Computed values

Within r²SCAN, the Ti_Hf–H_i center in hafnon (HfSiO4) (charge +1, C1 symmetry, local vibrational mode: the highest of 4, mainly a stretch of O-H) (remark: the neighbours' giving way would lower it by roughly 3%) is found to have a single-mode anharmonic fundamental ν_01 of 3132 1/cm, an anharmonic first-overtone frequency of 6003 1/cm, an anharmonic fundamental ν_01 after H → D isotopic substitution of 2328 1/cm, a hydrogen-to-deuterium ratio of anharmonic vibrational wavenumbers of 1.345 and a relative anharmonic shift from the harmonic wavenumber of -7.0 %.

The Nb_Mo–H_i center in 2H-MoS2 (2H polytype, at the measured lattice, charge 0, Cs symmetry, local vibrational mode: the highest of 3, mainly a stretch of S-H) was studied in r²SCAN (remark: the structure may be metastable in r2SCAN), where its single-mode anharmonic fundamental ν_01 equals 2338 1/cm, its anharmonic first-overtone frequency equals 4516 1/cm, its anharmonic fundamental ν_01 after H → D isotopic substitution equals 1711 1/cm, its hydrogen-to-deuterium ratio of anharmonic vibrational wavenumbers equals 1.367 and its relative anharmonic shift from the harmonic wavenumber equals -6.1 %.

Within r²SCAN, C on Si's site next to interstitial H in 4H-SiC (P63mc) (4H polytype, charge +1, Cs symmetry, local vibrational mode: the highest of 6, mainly a stretch of C-H) (remark: the neighbours' giving way would lower it by roughly 1%) is found to have a single-mode anharmonic fundamental ν_01 of 2843 1/cm, an anharmonic first-overtone frequency of 5531 1/cm, an anharmonic fundamental ν_01 after H → D isotopic substitution of 2112 1/cm, a hydrogen-to-deuterium ratio of anharmonic vibrational wavenumbers of 1.346 and a relative anharmonic shift from the harmonic wavenumber of -5.5 %.

Within r²SCAN, the Al_Ga–H_i center in gallium nitride (GaN) (charge +1, Cs symmetry, local vibrational mode: the highest of 6, mainly a stretch of N-H) is found to have a single-mode anharmonic fundamental ν_01 of 3432 1/cm, an anharmonic first-overtone frequency of 6756 1/cm, an anharmonic fundamental ν_01 after H → D isotopic substitution of 2519 1/cm, a hydrogen-to-deuterium ratio of anharmonic vibrational wavenumbers of 1.362 and a relative anharmonic shift from the harmonic wavenumber of -3.3 %.

Within r²SCAN, the Va_O–H_i center in N2 O1 Si2 (Cmc21, no. 36) (charge -1, C1 symmetry, local vibrational mode: the highest of 2, mainly a stretch of Si-H) (remark: the neighbours' giving way would lower it by roughly 2%) is found to have a single-mode anharmonic fundamental ν_01 of 1813 1/cm, an anharmonic first-overtone frequency of 3581 1/cm, an anharmonic fundamental ν_01 after H → D isotopic substitution of 1310 1/cm, a hydrogen-to-deuterium ratio of anharmonic vibrational wavenumbers of 1.384 and a relative anharmonic shift from the harmonic wavenumber of -2.7 %.

The H_i–H_i center in alpha-quartz SiO2 (P3221, no. 154) (charge 0, C2 symmetry, local vibrational mode: the only one, mainly a stretch of H-H) was studied in r²SCAN, where its single-mode anharmonic fundamental ν_01 equals 4304 1/cm, its anharmonic first-overtone frequency equals 8397 1/cm, its anharmonic v = 0 → 1 transition wavenumber on deuteration of both H sites equals 3089 1/cm, its hydrogen-to-deuterium ratio of anharmonic vibrational wavenumbers equals 1.394 and its relative anharmonic shift from the harmonic wavenumber equals -4.6 %.

The Cu_Zn–H_i center in zinc oxide (ZnO) (charge +1, Cs symmetry, local vibrational mode: the highest of 4, mainly a stretch of O-H) was studied in r²SCAN, where its single-mode anharmonic fundamental ν_01 equals 3336 1/cm, its anharmonic first-overtone frequency equals 6461 1/cm, its anharmonic fundamental ν_01 after H → D isotopic substitution equals 2468 1/cm, its hydrogen-to-deuterium ratio of anharmonic vibrational wavenumbers equals 1.352 and its relative anharmonic shift from the harmonic wavenumber equals -5.9 %.